DFT results

formula	symmetry	functional	cell length a [Å]	lattice parameter c [Å]	expt.
BaNd2ZnO5	I4/mcm	DFT-PBE	6.816	11.672	a = 6.747, c = 11.537 Å